Simulation summary

| formula | space group | system | theory | ionization potential [eV] |
|---|---|---|---|---|
| LiBaGaP2 | I-4m2 | (100) surface, 7.9 Å film | PBE+D3 | 3.95 |